Ge(100) (bare, buckled dimers, p(2×2)) vs. SiO₂ (amorphous, 4.1 OH nm⁻²), initial uptake of Si2H6 with no inhibitor, partial pressure of the precursor: 10 Pa by transition-state theory on rev-vdW-DF2//r2SCAN+rVV10 (no better than guessing on published processes) (remark: this method missed its lab check on sticking probabilities; first steps on ideal surfaces, not a film's selectivity; one patch of a glass that a learned potential made; the limits are for a further step that takes 1 s or no time; the slab has a lower form; this approach missed its lab check on selectivity; uptake on bare Ge is rough) => lower limit of the log10 uptake rate ratio (bare Ge/SiO₂) at 400 °C 4.8, lower limit of the log10 uptake rate ratio (bare Ge/SiO₂) at 500 °C 3.7, lower limit of the log10 uptake rate ratio (bare Ge/SiO₂) at 600 °C 2.9, upper limit of the log10 uptake rate ratio, bare Ge vs. SiO₂, at 400 °C 7.2, upper limit of the log10 uptake rate ratio, bare Ge vs. SiO₂, at 500 °C 6.3, upper limit of the log10 uptake rate ratio, bare Ge vs. SiO₂, at 600 °C 5.7